[PET-OMat-S (machine-learned potential)] intermetallic Ti₄TaWAl₆ (No. 12): lowest optical phonon frequency at Γ (imaginary shown as negative) = 69.00 cm^-1
[MACE-MPA-0 (machine-learned potential)] La6MoO12 (R-3), +0.75% biaxial strain in the (10-10) plane: E_strained − E_unstrained = 0.991 meV atom⁻¹, average in-plane stress (tensile positive) = 1.287 GPa
[PET-MAD-S 1.6 (machine-learned potential)] calcium mercury zinc sulfide CaHg₂Zn₂S₅ (No. 160) (remark: without LO-TO splitting): ω_max(Γ) = 357 cm^-1
[DFT-LDA] iron gallium silicide Fe₃GaSi₂ (No. 191), +1.6% (0001) biaxial strain: density of electronic states g(E) within roughly 0.4 eV on either side of the Fermi level = 0.627 states/eV per atom, maximum atom-resolved spin moment = 1.449 Bohr magnetons
[r2SCAN+D4] AlB4N5 (Imm2), +2% biaxial strain in the (001) plane, other dimensions held: computed band-gap energy = 3.78 eV
[GGA-PBEsol] Sn2PbSSeTe (I4mm) (remark: without LO-TO splitting): ω_max(Γ) = 158 cm^-1
[r2SCAN meta-GGA] Ag2S3Mo3O16 (C2) (remark: doubtful): orientationally averaged effective hole mass (harmonic average) = 4.151 m0
[PET-OMat-S (machine-learned potential)] cubic FeBaO₃ (No. 221), -1.2% (111) biaxial strain: E_strained − E_unstrained = 3.268 meV atom⁻¹, average in-plane stress (tensile positive) = -3.425 GPa